{"compound": "Pt₇Rh₄Ru", "space_group": "#164", "system": "Pd_Rh center (site 1 of 2), dopant: Pd, 25%", "method": "optB88-vdW", "DOS within ~0.4 eV of EF [states/eV per atom]": 1.512}
{"compound": "KPtF6", "space_group": "R-3", "method": "r2SCAN", "V/N [Å³/atom]": 14.1}
{"compound": "InCdRbBr₆", "space_group": "#149", "method": "r2SCAN", "remark": "doubtful", "directionally averaged hole effective mass (harmonic mean) [mₑ]": 2.336}
{"compound": "NbLa₃O₇", "space_group": "#63", "system": "Ca_La center (4-fold site), dopant: Ca, 16.7%", "method": "r2SCAN+D3(BJ)", "total spin magnetic moment of the cell [Bohr magnetons]": 1, "largest atomic spin magnetic moment [Bohr magnetons]": 0.140}
{"compound": "Fe3Al", "space_group": "Fm-3m", "system": "Ga substituting for Fe (next to 8 Fe), 4.17% Ga", "method": "r2SCAN", "DOS within ~0.4 eV of EF [states/eV per atom]": 0.757, "spin polarization ratio near the Fermi energy [%]": -54.02, "total spin magnetic moment of the cell [Bohr magnetons]": 56.2, "largest atomic spin magnetic moment [Bohr magnetons]": 2.688}
{"compound": "Al₆PdLa₂", "space_group": "#164", "system": "(101̄0) face, 5.2 Å thick layer", "method": "PBEsol", "E_surf [J/m^2]": 1.10}
{"compound": "Al₃Ru₆Ta₂Ti", "space_group": "#164", "system": "neutral V_Ta center, 36-atom cell, μi = μi(pure element)", "method": "PBEsol", "defect formation enthalpy ΔHf [eV]": 5.35}
{"compound": "Sn₂Al₃RuY₃", "space_group": "#189", "method": "PBEsol", "B0 [GPa]": 86}
{"compound": "VRb₂F₂Cl₄", "space_group": "#12", "method": "HSE06", "unit cell dimension a [Å]": 9.306, "b-axis length [Å]": 10.21, "c-axis lattice parameter [Å]": 6.800, "mass per unit volume [g cm⁻³]": 2.746, "nearest-neighbor distance averaged over all atoms [Å]": 2.348, "cell angle beta (conventional cell) [°]": 131.3}
{"compound": "AlAgS₂", "space_group": "#156", "system": "Co_Ag center, dopant: Co, 25%", "method": "LDA", "total spin magnetic moment of the cell [Bohr magnetons]": 2, "largest atomic spin magnetic moment [Bohr magnetons]": 1.572}
{"compound": "BaGe₃Se₄", "space_group": "#6", "method": "HSE06", "computed widest gap in the density of states around EF [eV]": 0.966, "computed energy separation between the highest filled and lowest empty states [eV]": 0.966}
{"compound": "Fe₂O₃", "space_group": "#167", "method": "r2SCAN", "remark": "doubtful: the run may have ended in a false, metastable or unconverged electronic or spin state", "unit cell dimension a [Å]": 4.793, "c-axis lattice parameter [Å]": 13.14, "mass per unit volume [g cm⁻³]": 6.087, "nearest-neighbor distance averaged over all atoms [Å]": 1.893, "mean nearest-neighbour (NN) distance of iron for a coordination number of 6 [Å]": 1.925, "expt.": "a = 5.036, c = 13.749 Å (α, hematite), density = 5.24 g/cm³ (α, mineral)"}
{"compound": "BiLi₂RbCl₆", "space_group": "#148", "system": "(112̄0) face, 6.6 Å thick layer", "method": "BLYP+D3(BJ)", "remark": "doubtful: the cells may differ in a second way, such as a distortion that only some of them made, so their differences needn't come from the stated change", "EA [eV]": 3.26}
{"compound": "Al₂MgO₄ spinel", "system": "Y_Mg center, substitution level 1/8", "method": "PET-OMat-S (machine-learned potential)", "ΔE_sub [eV]": 0.20}
{"compound": "SnCdCu₂S₃Se", "space_group": "#8", "system": "neutral V_S center (site 1 of 2), 32-atom cell, μi = μi(pure element)", "method": "r2SCAN", "defect formation enthalpy ΔHf [eV]": 1.81}
{"compound": "Ag₅MgSr", "space_group": "#119", "method": "HISS", "DOS within ~0.2 eV of EF [states/eV per atom]": 0.329}
{"compound": "Hf4Nb2C3N3", "space_group": "P2/m", "system": "neutral C interstitial, 24-atom cell, from the pure elements", "method": "PBEsol", "defect formation enthalpy ΔHf [eV]": 5.28}
{"compound": "ZnBeTe₂", "space_group": "#8", "system": "(010) face, 4.1 Å thick layer", "method": "HISS", "remark": "doubtful: it includes the strain energy of another functional's geometry", "E_surf [J/m^2]": 0.28}
{"compound": "ordered In₀.₅Ga₁.₅NAs", "space_group": "#160", "system": "(112̄0) face, 9.1 Å thick layer", "method": "PET-MAD-S 1.6 (machine-learned potential)", "E_surf [J/m^2]": -0.05}
{"compound": "PbMg₂S₃", "system": "thin (112̄0)-oriented layer, thickness: approx. 8 Å, indexing: ordered cell, substitution: Sn for outermost Pb", "method": "optB86b-vdW", "E_vac − E_VBM [eV]": 5.17}
{"compound": "Pd₂ZrMg", "space_group": "#123", "system": "(110) face, 6.8 Å thick layer", "method": "mBEEF", "computed band-gap energy [eV]": 0.00}
{"compound": "ordered W₀.₄Mo₀.₆S₁.₈Se₀.₂", "space_group": "#8", "method": "r2SCAN+D3(BJ)", "avg. interlayer spacing [Å]": 6.213}
{"compound": "Sn₄Co", "space_group": "#125", "system": "(101) face, 8.3 Å thick layer", "method": "SOGGA", "remark": "doubtful: it includes the strain energy of another functional's geometry", "E_surf [J/m^2]": 0.85}
{"compound": "BeAg2SiSe4", "space_group": "I-4", "system": "Zn substituting for Ag (site 1 of 2), 1 in 10", "method": "r2SCAN", "ΔE_sub [eV]": 1.02}
{"compound": "ordered Hf₀.₈₇₅Ti₀.₁₂₅C", "space_group": "#12", "method": "optB86b-vdW", "remark": "doubtful: it includes the strain energy of another functional's geometry", "formation energy per atom [eV atom⁻¹]": -1.04}
{"compound": "CdLi₂GeO₄", "space_group": "#31", "method": "optPBE-vdW", "energy at which optical absorption first reaches 10 per micrometre [eV]": 3.567, "reflectance at 589 nm [%]": 11.39, "n at 589 nm": 2.019, "absorption index k at 589 nm": 0.000, "n at 193 nm": 1.925, "absorption index k at 193 nm": 0.569}
{"compound": "skutterudite IrP₃", "method": "HISS+SOC", "computed widest gap in the density of states around EF [eV]": 1.018, "computed energy separation between the highest filled and lowest empty states [eV]": 1.018}
{"compound": "AlGeTe₃", "space_group": "#162", "system": "two-dimensional structure, layer count 2", "method": "HISS", "computed band-gap energy [eV]": 2.11}
{"compound": "MgHfPt2Sb2", "space_group": "Fdd2", "system": "neutral Hf vacancy, 24-atom cell", "method": "r2SCAN", "mean radial shift ⟨Δr⟩ of the defect's first neighbours (negative if inward) [Å]": 0.143, "largest host-atom relaxation distance [Å]": 0.158}
{"compound": "eta2-AlCu", "space_group": "C2/m", "system": "Ga substituting for Al (next to 5 Al and 6 Cu), 1 in 15", "method": "r2SCAN", "remark": "doubtful", "DOS within ~0.4 eV of EF [states/eV per atom]": 0.184}
{"compound": "SnNiSb", "space_group": "#166", "system": "In_Sn center, dopant: In, 12.5%", "method": "OFR2", "DOS within ~0.4 eV of EF [states/eV per atom]": 0.494}
{"compound": "Ag₂PdSc₃", "space_group": "#123", "method": "PBEsol", "remark": "without LO-TO splitting", "highest Γ-point phonon frequency [cm^-1]": 233}